Within PBEsol, the (110) facet of RhAuCuZn (space group F4̄3m, No. 216) (10.6 Å film) is found to have a surface energy of 1.64 J/m^2. Within HSE06, the (101) facet of Mg₄Pt₅Cu (space group P4/mmm, No. 123) (11.6 Å film) (remark: doubtful: it includes the strain energy of another functional's geometry) is found to have a surface energy of 1.83 J/m^2. The (101) facet of Sc₂Cu₂Sn (space group P4/mbm, No. 127) (4.7 Å film) was studied in HSE12s (remark: doubtful: it includes the strain energy of another functional's geometry), where its surface energy equals 1.46 J/m^2. The (110) facet of Fe₂Pt₃Ni (space group P4/mmm, No. 123) (5.7 Å film) was studied in HSEsol (remark: doubtful: it includes the strain energy of another functional's geometry), where its surface energy equals 2.24 J/m^2. Within r²SCAN, the (112̄0) facet of Au₂SnSb (space group R3̄m, No. 166) (14.2 Å film) is found to have a surface energy of 0.66 J/m^2. Within HSE06, the (0001) surface of La2Pd6P (space group R-3m) (17.0 Å film) (remark: doubtful: it includes the strain energy of another functional's geometry) is found to have a surface energy of 0.90 J/m^2. Within SevenNet-0+D3(BJ) (machine-learned potential), the (010) facet of double perovskite MgNd₂TiO₆ (8.4 Å film) is found to have a surface energy of 1.50 J/m^2. The (10-11) surface of Pt2PdGe4 (space group R-3m) (10.2 Å film) was studied in r²SCAN, where its surface energy equals 0.82 J/m^2. Within PBEsol, the (112̄0) facet of La₄Te₃S (space group R3̄m, No. 166) (8.7 Å film) is found to have a surface energy of 0.85 J/m^2. The (101̄1) facet of CoPt₄ (space group R3̄m, No. 166) (7.1 Å film) was studied in PET-OMat-S (machine-learned potential), where its surface energy equals 2.18 J/m^2. Within HSE06, the (100) facet of Au₄InSnSb₂ (space group I4/mmm, No. 139) (8.5 Å film) (remark: doubtful: it includes the strain energy of another functional's geometry) is found to have a surface energy of 0.32 J/m^2. Within HSE06, the (100) facet of BaNi₂Ga₂ (space group I4/mmm, No. 139) (4.2 Å film) (remark: doubtful: it includes the strain energy of another functional's geometry) is found to have a surface energy of 0.78 J/m^2. Within HSE06, the (001) facet of LaVO₄ (space group I4₁/a, No. 88) (8.9 Å film) is found to have a surface energy of 0.61 J/m^2. Within PBEsol, the (100) facet of Mg₂HgZn₂Te₅ (space group Imm2, No. 44) (4.4 Å film) is found to have a surface energy of 0.26 J/m^2. The (10-10) surface of Pd7Cu4Ga (space group P-3m1) (7.3 Å film) was studied in rev-vdW-DF2 (remark: doubtful: it includes the strain energy of another functional's geometry), where its surface energy equals 1.76 J/m^2. The (001) surface of NaCoF3 (space group Pnma) (10.7 Å film) was studied in HISS (remark: not the ground state; doubtful: it includes the strain energy of another functional's geometry), where its surface energy equals 0.57 J/m^2. The (110) facet of WCr₅ (space group C2/m, No. 12) (11.0 Å film) was studied in HSE06 (remark: doubtful: it includes the strain energy of another functional's geometry), where its surface energy equals 3.91 J/m^2. The (112̄0) facet of Ga₃B₂P₃Sb₂ (space group R3m, No. 160) (3.8 Å film) was studied in r2SCAN+SOC (remark: doubtful: it includes the strain energy of another functional's geometry), where its surface energy equals 0.39 J/m^2. Within PBEsol, the (010) surface of Sc2CoSiGe (space group C2/m) (7.9 Å film) is found to have a surface energy of 2.15 J/m^2. Within PET-MAD-S 1.6 (machine-learned potential), the (112̄0) facet of TaGe₂ (space group P6₂22, No. 180) (6.6 Å film) is found to have a surface energy of 1.57 J/m^2. Within HSE06, the (110) facet of MgYAu₂ (space group P4/mmm, No. 123) (7.2 Å film) (remark: doubtful: it includes the strain energy of another functional's geometry) is found to have a surface energy of 0.88 J/m^2. The (100) facet of La₄GaSb (space group C2/c, No. 15) (12.3 Å film) was studied in r²SCAN, where its surface energy equals 1.01 J/m^2. Within r²SCAN, the (100) facet of Bi₃InSe₆ (space group Cmc2₁, No. 36) (11.5 Å film) is found to have a surface energy of 0.23 J/m^2. The (010) surface of CaPd2Sn (space group Pmmn) (10.2 Å film) was studied in HSE06 (remark: doubtful: it includes the strain energy of another functional's geometry), where its surface energy equals 1.04 J/m^2. The (001) facet of NiV₂S₄ (space group C2/m, No. 12) (10.4 Å film) was studied in r²SCAN, where its surface energy equals 1.61 J/m^2. The (010) facet of RbNa₂AuO₂ (space group Pnnm, No. 58) (10.1 Å film) was studied in PET-OMat-S (machine-learned potential), where its surface energy equals 0.40 J/m^2. Within LDA, the (110) facet of Sr₂CaBN₃ (space group P4/mmm, No. 123) (13.0 Å film) (remark: doubtful: it includes the strain energy of another functional's geometry) is found to have a surface energy of 0.63 J/m^2. The (112̄0) facet of InAl₃PAs₃ (space group R3m, No. 160) (8.1 Å film) was studied in LDA (remark: doubtful: it includes the strain energy of another functional's geometry), where its surface energy equals 0.88 J/m^2. The (112̄0) facet of CdZn₂Se₃ (space group P3m1, No. 156) (4.1 Å film) was studied in r²SCAN, where its surface energy equals 0.30 J/m^2. The (112̄0) facet of Cd₂Zn₂S₃Te (space group R3m, No. 160) (10.1 Å film) was studied in PBEsol, where its surface energy equals 0.19 J/m^2. Within PBEsol, the (101̄0) facet of KRhTe₂ (space group P3̄m1, No. 164) (7.1 Å film) is found to have a surface energy of 0.52 J/m^2. Within r²SCAN, the (112̄0) facet of La₂IrAg (space group R3̄m, No. 166) (8.4 Å film) is found to have a surface energy of 0.93 J/m^2.